| crystal | system | method | remark | result |
|---|---|---|---|---|
| a-Ta2O5 slab with 4.7 surface OH per nm² | reaction O-H* + Ru(tmm)(CO)3 → O-Ru(CO)3(tmm·H)* (Ru(tmm)(CO)3 = tricarbonyl(trimethylenemethane)ruthenium), 1.27 nm² periodic slab model | r2SCAN+rVV10 | one patch of a glass that a learned potential made; the slab has a lower form | interatomic distance across the newly formed H–C bond in the relaxed product 1.09 Å; interatomic distance across the newly formed Ru–O bond in the relaxed product 2.18 Å |
| amorphous Al2O3 with 7.2 OH per nm² | reaction O-H* + IiPr → O* and (IiPr·H)* (IiPr = 1,3-diisopropylimidazol-2-ylidene), 2.22 nm² cell | r2SCAN+rVV10 | one patch of a glass that a learned potential made; the path is probably at a poor site; the slab has a lower form | interatomic distance across the newly formed H–C bond in the relaxed product 1.11 Å |
| amorphous Si3N4 with 4.3 NH2 and 4.3 NH per nm² | reaction N-H* + IMe → N* and (IMe·H)* (IMe = 1,3-dimethylimidazol-2-ylidene), 1.16 nm² cell | r2SCAN+rVV10 | its edge-sharing tetrahedra may be unusually reactive; one patch of a glass that a learned potential made; the slab has a lower form | interatomic distance across the newly formed H–C bond in the relaxed product 1.12 Å |
| a-TiO2 slab with 4.1 surface OH per nm² | reaction O-H* + Ru(cymene)(chd) → O-Ru(chd)(cymene·H)* (Ru(cymene)(chd) = (1,3-cyclohexadiene)(p-cymene)ruthenium), 1.46 nm² periodic slab model | r2SCAN+rVV10 | one patch of a glass that a learned potential made | interatomic distance across the newly formed H–C bond in the relaxed product 1.09 Å; interatomic distance across the newly formed Ru–O bond in the relaxed product 2.09 Å |
| methylated amorphous SiO2 as a model for SiOCH, with 2.8 Si–CH3 nm⁻² and 1.4 OH nm⁻² | reaction O-H* + Mo(C6H6)2 → O-Mo(C6H6)(C6H6·H)*, 1.45 nm² periodic slab model | r2SCAN+rVV10 | one patch of a glass that a learned potential made; the slab may have a lower form | interatomic distance across the newly formed H–C bond in the relaxed product 1.09 Å; interatomic distance across the newly formed Mo–O bond in the relaxed product 2.09 Å |